Computed values

Task: estimate the CCSD(T) (PySCF, jul-cc-pV(D+d)Z) result for the insertion of Al(SiH3) into the H3Si–GeH3 bond.
Answer: activation barrier for insertion 53.84 kJ/mol and singlet–triplet gap of the inserting species 137.40 kJ/mol

Q: What does RPA (GPAW) give for O on Ir(111) under -4.9% strain?
A: The O adatom adsorption energy (1/4 ML) is -1.41 eV, the incremental adsorption energy of O from 1/4 to 1/2 ML coverage is -0.912 eV and the differential O adsorption energy from 1/2 to 1 ML is 0.426 eV.

Q: What does PET-MAD (a learned potential) give for the ruthenium (10-13) grain boundary co-doped with carbon (interstitial site 2) and sulfur (tight substitutional site)?
A: The E_seg per defect is -0.0685 eV and the volume expansion per unit boundary area is 0.916 Å.

Task: estimate the r2SCAN (VASP, relaxed, spin orbit: False) result for the Sn dopant occupying Si site 1 in plane 2 of an amorphous Hf0.50Si0.50 contact to Si (1 Hf and 4 Si nearest neighbors, sample 3).
Answer: segregation energy relative to the bulk -0.072 eV, Φ_Bn shift 0.0369 eV and ΔV (doped − undoped) 9.61 Å^3

Q: What does PET-MAD (a learned potential) give for the oxygen left on a one-atom-thick platinum overlayer on the (111) face of iridium by an exposure of 1 L to O2 at 400 K?
A: The ΔE_ads for the last O atoms to adsorb is -1.02 eV and the average E_ads of O is -1.67 eV.

Q: What does DFT (r2SCAN) give for the Ga-on-Ge defect in atomic layer 3 (site 3, next to 2 Ge and 2 Si atoms) of the Si0.5Ge0.5/amorphous Ti0.50(Si,Ge)0.50 junction, sample 10?
A: The ΔV (doped − undoped) is -3.86 Å^3, the post-dopant-removal residual energy is 2e-05 eV and the magnitude of the residual volume change ΔV_res after dopant removal is 0.072 Å^3.

Q: What does PET-MAD (a learned potential) give for oxygen adsorbed on a single atomic layer of osmium over silver on platinum (111) subjected to +5% strain?
A: The O adatom adsorption energy (1/4 ML) is -5.68 eV, the incremental adsorption energy of O from 1/4 to 1/2 ML coverage is -3.91 eV, the differential O adsorption energy from 1/2 to 1 ML is -3.05 eV and the O–surface stretching frequency at 1/4 ML is 321 cm^-1.

Q: What does PET-MAD (a learned potential) give for a Σ = 19 (116) CSL boundary in Mo (model 2) missing both its loosely packed atom and its tightly packed atom?
A: The E_seg per defect is -2.84 eV, the E_GB is 1.87 J m-2 and the volume expansion per unit boundary area is 0.198 Å.